DFT results

When (SF3)(BF4) in P213 (element: S) is calculated with the Bethe-Salpeter equation for an X-ray absorption spectrum (on r2SCAN's bands), the S K-edge XANES first-peak cross section (BSE) is 1.47 Mb.